First-principles data

cinnabar HgTe (space group P3121), temperature: 300, carriers: electrons, doping: 19
functional: AMSET in r2SCAN with spin-orbit coupling
electron mobility at room temperature (AMSET): 86 cm²/Vs
Seebeck coefficient calculated with AMSET at room temperature and an electron concentration of 10¹⁹ cm⁻³: -252 μV K⁻¹
experimental value: HgTe (cubic, F-43m): electron mobility = 25000 cm²/(V s) (300 K)

BaMgBiCl (space group No. 129), temperature: 300, bands: hse06, carriers: electrons, doping: 19
functional: AMSET (r2SCAN's bands fitted to HSE06's, with spin-orbit coupling)
electron mobility at room temperature (AMSET): 32 cm²/Vs
AMSET-calculated n-type mobility at room temperature along the axis with the second-highest mobility: 42 cm²/Vs
relative contribution of polar optical phonons to electron scattering in the pure crystal at room temperature: 98 %
1/τ_POP (electrons, pure crystal, 300 K): 118.0 per ps
electron drift mobility μ computed using AMSET at a carrier density of 10¹⁹ cm⁻³ and 300 K: 66 cm²/Vs
electrical conductivity at an electron concentration of 10¹⁹ cm⁻³ and 300 K (AMSET): 106 S/cm

BaAl2Te4 (space group No. 97), temperature: 300, carriers: electrons, doping: 19
functional: AMSET in r2SCAN with spin-orbit coupling
electron mobility at room temperature (AMSET): 63 cm²/Vs
Seebeck coefficient calculated with AMSET at room temperature and an electron concentration of 10¹⁹ cm⁻³: -177 μV K⁻¹
n-type PF_max at room temperature calculated with AMSET: 6.7 μW/(cm K²)

CdSb2O6 (space group No. 162), temperature: 300, carriers: electrons, doping: 19
functional: AMSET in r2SCAN with spin-orbit coupling
electron mobility at room temperature (AMSET): 95 cm²/Vs
Seebeck coefficient calculated with AMSET at room temperature and an electron concentration of 10¹⁹ cm⁻³: -131 μV K⁻¹
n-type PF_max at room temperature calculated with AMSET: 3.3 μW/(cm K²)
experimental value: CdSb2O6 (P-31m): electron mobility = 1.9 cm²/(V s) (film, 1.3e+20 carriers per cm³, Hall mobility, Y-doped)